Crystal, Case, Functional, Highest filled level relative to the vacuum (on the atom's side) [eV], Lowest empty level relative to the vacuum (on the atom's side) [eV]
single Li atom on freestanding 1H-MoTe2 monolayer with one Te vacancy in the top Te layer, "adsorption from the upper side, 62 sheet atoms per supercell", HSE06+rVV10 on r2SCAN+rVV10 geometries, -5.04, -3.91
one Sn atom on a free-standing h-BN monolayer with a four-atom vacancy (one N atom plus its three nearest neighbors removed), "adsorbed state, 68-atom supercell of the sheet", HSE06+rVV10 on r2SCAN+rVV10 geometries, -6.53, -4.89
"single Ga atom on defective monolayer h-BN (divacancy, free-standing)", "adsorbed state, 70-atom supercell of the sheet", HSE06+rVV10 on r2SCAN+rVV10 geometries, -4.65, -2.69
single Cu atom on freestanding pristine monolayer 1H-MoS2, "adsorbed state, 81-atom supercell of the sheet", r2SCAN+rVV10, -4.44, -4.25